Calculated properties

DFT-r2SCAN predicts that an In atom (neighbours O at 2.07, 2.09, 2.09 and 2.12 Å; nearest metal In at 3.21 Å; 2.21 Å from the defect) at an O vacancy (charge +2; the missing O was bonded to 3 In; nearest metals In at 2.2 Å, In at 2.4 Å, In at 2.7 Å, Zn at 2.9 Å and In at 3.4 Å) in amorphous ternary oxide containing indium and zinc in a mole ratio of 5 to 1 (remark: not checked against measurements; a learned potential made the glass; without the cell's charged background, about 0.2 eV higher per unit of positive charge; with the core hole its sign may differ) has an initial-state ΔBE(In 1s) vs. the In mean in the defect-free film of 0.93 eV and an initial-state contribution to the In 1s binding energy shift, referenced to the same atom with no defect present of 0.87 eV. r2SCAN ΔSCF on r2SCAN+rVV10 geometries predicts that a C atom (in C4H10GaO3; bonded to 2 H, O and C) of the adsorbed product of the step O-GaEt2* + O3 → O-GaEt(OOOEt)* (earlier: GaEt3 binds at O-H and loses Et as C2H6) on α-cristobalite SiO2 (101) with silanol number αOH = 4.9 nm⁻² (single silanols) (at a coverage of 0.61/nm²) (remark: not checked against measurements; the product may have lower forms) has a ΔEB(C 1s) relative to C bound to 3 H and C in the free Ga(C2H5)3 molecule of 1.06 eV, an initial-state part of the C 1s shift (relative to C bonded to 3 H and C in gaseous GaEt3) of 1.85 eV and a final-state contribution to the C 1s core-level binding-energy shift relative to C bonded to 3 H and C in gas-phase GaEt3 of -0.79 eV. binary-encounter-Bethe (BEB) theory on G0W0 levels//ωB97X-D3(BJ) gives gaseous Zr(OMe)4(NHMe2) (name: (dimethylamine)tetramethoxozirconium) (remark: not checked against measurements) a Maxwell-averaged electron ionisation rate coefficient ⟨σv⟩ at Te = 2 eV of 8.4e-16 m³/s, a Maxwell-averaged electron ionisation rate coefficient ⟨σv⟩ at Te = 3 eV of 6.7e-15 m³/s, a Maxwell-averaged electron ionisation rate coefficient ⟨σv⟩ at Te = 5 eV of 4.3e-14 m³/s and a Maxwell-averaged electron ionisation rate coefficient ⟨σv⟩ at Te = 10 eV of 2.3e-13 m³/s. HISS predicts that an O vacancy with two H inside, in amorphous InGaO (cation ratio In:Ga = 1:2) (site-averaged value) (remark: a learned potential made the glass; not checked against measurements; only 4 of 8 sites gave a value; a larger cell would probably lower r2SCAN's barrier at some sites) has a metal-to-oxygen transfer barrier for one of two metal-bound H (lowest single hop, giving M–H and OH, charge state 0) of 1.25 eV and a min. single-hop barrier (2 metal-bound H → H2, charge 0) of 1.86 eV. optB88-vdW//rev-vdW-DF2 predicts that Mo(NH2)Cl5* → MoCl5* + NH2* on the Mo/N-terminated β-Mo2N(001) surface (remark: this method puts whole depositions too far uphill) has a reaction energy with each species adsorbed separately of -2.23 eV. HSE06 ΔSCF on r2SCAN geometries predicts that the O atom (of those within 4 Å) whose 1s level changes most at an O vacancy holding two H (charge 0) in amorphous phase of In-Ga-Zn-O with 2:1:1 cation stoichiometry (remark: not checked against measurements; a learned potential made the glass; some sites include a lasting rearrangement of the glass) has a mean O 1s core-level binding-energy shift over 8 sites (relative to the O mean in the defect-free film) of 0.03 eV, an O 1s binding energy minus its mean over O atoms in the defect-free film, lowest of 8 sites of -0.50 eV, an O 1s core-level shift (CLS) from the mean O 1s BE of the defect-free film, maximum across 8 sites of 0.67 eV and a site-to-site variation (1σ) in the O 1s core-level shift across 8 sites of 0.38 eV. B2GP-PLYP-D3(BJ)//ωB97X-D3(BJ) gives the gas-phase dissociative electron attachment e⁻ + V(vinyl)4 → V(vinyl)3 + C2H3⁻ (remark: not checked against measurements) a thermodynamic threshold (T = 0 K) of 1.87 eV. HISS predicts that a nitrogen monovacancy paired with a substitutional sulfur impurity at the nitrogen site (VN–SN) in gallium nitride (N↑ − N↓ equivalent to 1 μB at q = +1 and 0 μB at q = 0) (remark: this method missed its lab check) has a (0/1+) defect level above the top of the valence band of 2.96 eV and a (0/1+) defect level below the bottom of the conduction band of 1.10 eV. DFT-HSE06 gives a substitutional hafnium impurity at the yttrium site paired with a substitutional calcium impurity at the yttrium site (HfY–CaY) in cubic yttria in Ia-3 (most stable configuration of each charge state) (remark: not checked against measurements) a relaxation volume ΔV_rel of the 0 charge state of -5.7 Å^3, a (dE_f/dε_∥)_min over orientations, (001) biaxial strain, tension positive, q = 0 of 49 meV/%, a biaxial strain coefficient of the defect formation energy ((001) plane, tensile positive), highest value over all orientations, charge state 0 of 62 meV/%, a lowest slope of formation energy vs. tensile strain among defect orientations, uniaxial stress along [110], charge 0 of 2 meV/% and a dE_f/dε for uniaxial stress ∥ [110] (ε > 0 in tension, q = 0, max. over orientations) of 39 meV/%. DFT-PBEsol gives interstitial Br in zinc-blende GaAs in F-43m (in the lowest form on its migration path) (remark: the same calculation in r2SCAN missed its lab check) a lowest eigenvalue of the elastic dipole tensor in charge state +1, with the Fermi level at the VBM (positive for lattice expansion) of 7.3 eV, a second-largest principal value of the elastic dipole tensor Pij at q = +1 with the Fermi level at the valence band edge (positive sign for expansion) of 7.7 eV and a largest principal value of the elastic dipole tensor in charge state +1 with the Fermi level at the VBM (positive for lattice expansion) of 23.6 eV. DFT-r2SCAN predicts that diffusion of the N vacancy along the Σ5 (210)[001] symmetric tilt grain boundary in rock-salt ZrN (remark: not checked against measurements) has an activation energy for migration along [001] of 2.15 eV, an activation energy for migration along [1-20] of 2.32 eV, a migration barrier along the easiest direction, referenced to bulk of -1.36 eV and a migration barrier in the easiest direction minus the bulk's, plus the segregation energy of -1.30 eV. HSE06 on r2SCAN geometries predicts that an O atom (bonded to 1 Ga and 2 Zn at 1.80 to 1.95 Å) in amorphous ternary oxide containing gallium and zinc in a mole ratio of 1 to 2 (sample 7, generated by quenching, no defect introduced) (remark: such values missed their lab check; a learned potential made the glass) has a ¹⁷O quadrupole coupling C_Q (eQV_zz/h) of 5.17 MHz. DD-r2SCAN predicts that a substitutional cobalt impurity at the tin site (CoSn) in rutile tin dioxide (net magnetization 3 μB (q = 0), 4 μB (q = -1), metastable geometry for q = 0) (remark: such values missed their lab check) has a reorganization energy in charge state 0, from the optimized geometry of charge state -1 of 0.71 eV, a S (q = 0, from the q = -1 geometry) of 14, an accepting-mode phonon energy ħΩ for charge state 0, along the 0/-1 configuration coordinate of 41 meV, a reorganization energy in charge state -1, from the optimized geometry of charge state 0 of 0.89 eV, a S (q = -1, from the q = 0 geometry) of 17 and an accepting-mode phonon energy ħΩ for charge state -1, along the 0/-1 configuration coordinate of 47 meV. r2SCAN-D4//ωB97X-D3(BJ) predicts that the gas-phase ligand exchange Al(CH3CH(CH3)O)(CH3)2 + SiCl(CH3)3 → Al(CH3)2Cl + Si(CH3)3(OCH(CH3)2) (remark: not checked against measurements) has an enthalpy of the singlet transition state relative to the separated reactants at 298 K of -14.5 kJ mol⁻¹. DFT-PBEsol predicts that interstitial hydrogen (H_i) in zinc selenide (charge state +1) (remark: its small supercell probably lowers the symmetry; rough, as an atom is too loosely held to be harmonic) has a spring constant for stretching between hydrogen and the closest selenium atom of 16.6 eV/Å², a spring constant for stretching between hydrogen and the closest zinc atom of -0.1 eV/Å², a H–Zn stretching force constant for the 2nd to 4th nearest Zn atoms of 0.2 eV/Å² and a H–Se stretching force constant for the 2nd to 4th nearest Se atoms of 0.2 eV/Å². r2SCAN+rVV10 predicts that vacancy-compensated Gd-doped Pca2₁ HfO2, Gd on 6.25% of cation sites and vacancies on 1.56% of O sites ((111) epitaxial film, biaxial strain of -3%, alloy modelled by one Hf30Gd2O63 SQS, spatially uniform switching via a tetragonal structure) (remark: not checked against measurements) has a ferroelectric switching barrier of 47.1 meV per formula unit, a relative energy of the reversed state (initial state = 0, dopants not redistributed) of 29.4 meV per formula unit, a spontaneous polarization Ps (half the switched charge along c) of 52.6 μC/cm2 and an out-of-plane component of the spontaneous polarization (Ps) of 31.7 μC/cm2.